DFT results

dissociation of adsorbed AlF₂I into AlFI* and F* on Al-terminated Ni₂Al₃(10-11)
functional: rev-vdW-DF2
Al-F bond length in the transition state (breaking bond): 3.41 Å
imaginary frequency of the transition state (magnitude, rigid slab): 44 1/cm
net QTAIM charge on the adsorbate in the transition state: -1.56 e
zero-point energy correction to the forward activation energy: -0.02 eV

Al(N(CH₃)₂)F₂* → Al(N(CH₃)₂)F* + F* on the Al/Ru-terminated RuAl(110) surface
functional: rev-vdW-DF2
Al-F bond length in the transition state (breaking bond): 2.62 Å
imaginary frequency of the transition state (magnitude, rigid slab): 104 1/cm
net QTAIM charge on the adsorbate in the transition state: -0.21 e
zero-point energy correction to the forward activation energy: -0.03 eV